Formula; Symmetry; Case; Method; Remark; Ionization potential [eV]
LaVO4; P4/nbm; (100) surface, 8.6 Å film; DFT (LDA); -; 7.20
(110) GaAsO₄ surface; No. 20; thickness t = 5.0 Å; hybrid DFT (HSE06); -; 9.53
(112̄0) RhAl₃S₆ surface; No. 148; thickness t = 6.0 Å; r²SCAN+D3(BJ)-ATM; -; 6.14
Li2Ba2ZrS5; C2/m; (010) surface, 4.0 Å film; mTASK; -; 5.47
(100) AlBAs₂ surface; No. 115; thickness t = 9.1 Å; DFT (LDA); -; 4.76
Sb₆Se₂Te₇; No. 8; 2D sheet, layer number N = 1; HSEsol; doubtful; 5.23
Pt2PdSe6; P-31m; sheet, 1 layer; r²SCAN+D3(BJ); -; 5.85
(112̄0) CaHgBr₂ surface; No. 166; thickness t = 6.2 Å; HISS; -; 6.17
(010) ordered Mg₀.₅Cd₀.₅Se₀.₅Te₀.₅ surface; No. 9; thickness t = 4.4 Å; DFT (PBEsol); -; 5.85
ZrS2IBr; P-1; sheet, 2 layers; DFT (LDA); -; 5.99
BiAs₃S₆; No. 11; 2D sheet, 2 layers thick; r²SCAN+D3(BJ); -; 5.32
ordered W₀.₅Mo₀.₅S₁.₅Se₀.₅; -; 2D sheet; DFT (LDA); doubtful; 5.74
(112̄0) lithium niobate-type MgTiO₃ surface; -; thickness t = 7.6 Å; DFT (LDA); -; 7.28
(112̄0) RbGaSbH surface; No. 156; thickness t = 8.7 Å; DFT (r2SCAN); -; 4.26
(010) YWO₄ surface; No. 15; thickness t = 10.9 Å; HISS; -; 3.58
(101̄0) YAuO₂ surface; No. 194; thickness t = 15.3 Å; DFT (PBEsol); -; 5.49
ordered Sn₀.₆Ge₀.₄S₀.₄Se₁.₆; No. 8; 2D sheet, layer number N = 1; HSE06+D3; doubtful; 6.43
(100) AgZnAsO₄ surface; No. 82; thickness t = 5.0 Å; HISS+SOC; -; 7.97
(100) ordered Cd₀.₅Zn₀.₅S surface; No. 31; thickness t = 3.9 Å; hybrid DFT (HSE06); -; 6.88
NiGeO3; R-3; (11-20) surface, 9.9 Å film; DFT (r2SCAN); -; 6.79
Sr₂SbBr; -; slab cut parallel to the (001) plane, ~10 Å thick ({100} of the parent cubic lattice), outermost Sb replaced by Bi; MS-B86bl; -; 3.71
CaInClBr2; Cmcm; (110) surface, 12.2 Å film; HISS; -; 6.67
BaCaSn; Pnma; (001) surface, 14.3 Å film; HSE03; -; 2.49
Sr2FeTaO6; P21/c; (010) surface, 5.6 Å film; r²SCAN+rVV10; not the ground state; 3.81
(110) Bi₂Ti₂O₇ surface; No. 12; thickness t = 16.7 Å; DFT (PBEsol); -; 6.22
YInI6; -; neutral Y-on-In antisite in a sheet, 32-atom cell; DFT (PBEsol); -; 6.44
(100) LiMgBN₂ surface; No. 119; thickness t = 3.8 Å; HSEsol; -; 5.49
(100) Cs₂CuMnCl₆ surface; No. 139; thickness t = 10.8 Å; DFT (r2SCAN); -; 5.77
Sb₂SSe₂; No. 166; 2D sheet, layer number N = 1; r²SCAN+D3(BJ); -; 5.56
(112̄0) Sr₂CN₂F₂ surface; No. 164; thickness t = 8.0 Å; DFT (PBEsol); -; 4.17
YScN2; R-3m; (10-10) surface, 3.8 Å film; HSE12; -; 4.13
(010) CsClF₂ surface; No. 58; thickness t = 7.6 Å; DFT (PBEsol); -; 6.94